First-principles data

Compound  Case  Theory  Remark  Structural relaxation energy of the q = +3 state from the atomic positions of the q = +2 state [eV]  Huang–Rhys factor for lattice relaxation after the charge-state change +2 → +3, evaluated in charge state +3  Effective phonon energy ħΩ in charge state +3, along the +3/+2 configuration coordinate [meV]  Structural relaxation energy of the q = +2 state from the atomic positions of the q = +3 state [eV]  Huang–Rhys factor for lattice relaxation after the charge-state change +3 → +2, evaluated in charge state +2  Effective phonon energy ħΩ in charge state +2, along the +3/+2 configuration coordinate [meV]
aluminium arsenide  arsenic vacancy, net spin 0 μB at charge +3 and 1 μB at charge +2  HISS  one charge is never the lowest (negative U); such values missed their lab check  0.61  29  20  0.44  22  20